DFT results

| Formula | Space group | Functional | Result |
|---|---|---|---|
| tetragonal AgZr4Mg | P4/mmm, No. 123 | r²SCAN | position of the reflectivity dip 540 nm; minimum reflectance of the dip 55 % |
| orthorhombic IrCoMg4La2 | Amm2, No. 38 | r²SCAN | Ir 5d electron count per atom (filled states) 8.4; EF-referenced center of mass of the occupied Ir 5d partial DOS -2.39 eV |
| monoclinic BiAu2SrSb | P21/m, No. 11 | r²SCAN+rVV10 | bulk modulus K 68 GPa |
| monoclinic C30H30O6S2 | C2, No. 5 | HSE06 | theoretical band-gap energy 4.45 eV |
| orthorhombic Au3Pd2La | Imm2, No. 44 | r²SCAN | CIE L* 80; a* 0.00; color parameter b* 2; chroma in the CIE L*a*b* colour space 2 |
| cubic PtCoV6 | Pm-3, No. 200 | r²SCAN | V 3d electron count per atom (filled states) 4.0; EF-referenced center of mass of the occupied V 3d partial DOS -1.87 eV; Co 3d electron count per atom (filled states) 7.8; EF-referenced center of mass of the occupied Co 3d partial DOS -2.43 eV; Pt 5d electron count per atom (filled states) 8.7; EF-referenced center of mass of the occupied Pt 5d partial DOS -5.18 eV |
| monoclinic C5H4CuNS | C2/c, No. 15 | r²SCAN+rVV10 | theoretical band-gap energy 1.79 eV |
| ScMg2Ir | Cmcm | r²SCAN | plasma energy 4.03 eV; RMS Fermi velocity 5.05 ×10⁵ m/s; ρλ 15.9 ×10⁻¹⁶ Ω m²; smallest intraband plasma frequency 3.40 eV; maximum plasma frequency 4.36 eV; resistivity–mean free path product along the best axis 12.8 ×10⁻¹⁶ Ω m² |
| orthorhombic AlCa2Si | Amm2, No. 38 | r²SCAN | interband imaginary permittivity ε″ at 3 eV 11; interband imaginary permittivity ε″ at 5 eV 6.1 |
| tetragonal Ru5Zr2MgSi2 | P4/mbm, No. 127 | r²SCAN | theoretical band-gap energy 0.00 eV |
| cubic CaK6I8 | Fm-3m, No. 225 | r²SCAN+rVV10 | closest Ca–I contact distance 3.16 angstrom; closest K–I contact distance 3.48 angstrom |
| Ru2TaSn | I4/mmm | r²SCAN | closest Ru–Sn contact distance 2.75 angstrom; closest Ru–Ta contact distance 2.75 angstrom |
| monoclinic Pd3Ca2Sb2 | C2/m, No. 12 | r²SCAN | E_form -0.82 eV atom⁻¹ |
| trigonal Ga2NbTi3N2 | P3m1, No. 156 | r²SCAN | real part of the dielectric function at 633 nm 6.8; optical dielectric constant (imaginary part, 633 nm) 22 |
| tetragonal In8AuCa2 | P4/mmm, No. 123 | r²SCAN | closest Au–In contact distance 2.87 angstrom; distance between nearest indium atoms 3.17 angstrom; closest Ca–In contact distance 3.26 angstrom |
| Ti3CN2 | Immm | r²SCAN | Ti 3d electron count per atom (filled states) 2.5; EF-referenced center of mass of the occupied Ti 3d partial DOS -4.02 eV; C 2p electron count per atom (filled states) 3.4; EF-referenced center of mass of the occupied C 2p partial DOS -3.94 eV; N 2p electron count per atom (filled states) 4.2; EF-referenced center of mass of the occupied N 2p partial DOS -5.24 eV |